1. CsCl-type RbBr in Pm-3m, (110) surface, 11.5 Å film: PBEsol mean nearest-neighbor separation 3.484 Å, film thickness (nucleus to nucleus) 8.624 Å, shortest interatomic contact 3.466 Å